Computed values

KTl₂Br₃ in #12, tellurium on the bromine site (Te_{Br}) (site 2 of 2), 1 in 15 | HSE06 | calculated widest gap near the Fermi level 2.206 eV | calculated gap between filled and empty levels 0.991 eV | net spin moment of the cell 1 μB | largest spin moment on one atom 0.467 μB
Ba₂AlNbO₆ in #123 | B3LYP | calculated widest gap near the Fermi level 1.964 eV | calculated gap between filled and empty levels 1.964 eV
spinel Ni₂GeO₄, tin on the nickel site (Sn_{Ni}), 25% Sn | HSE06 (remark: doubtful: the moment doesn't fit the electron count, so bands are partly filled on this k-mesh) | calculated widest gap near the Fermi level 1.345 eV | calculated gap between filled and empty levels 0.000 eV | net spin moment of the cell 5.185 μB | largest spin moment on one atom 1.626 μB
K₂NaI₃ in #71 | HSE06 | calculated widest gap near the Fermi level 4.727 eV | calculated gap between filled and empty levels 4.727 eV